formula & space group & case & method & remark & result \\
\hline
Ga$_{2}$AlAs$_{3}$ & Cm & neutral As-on-Ga antisite (As$_{\mathrm{Ga}}$), 30-atom cell, μ$_{i}$ = μ$_{i}$(pure element) & DFT-LDA & doubtful: it includes the strain energy of another functional's geometry & formation enthalpy 1.6 eV \\
InGa2As3 & P3m1 & (11-20) surface, 6.3 Å film & GGA-PBE & - & theoretical lowest direct bandgap 0.781 eV \\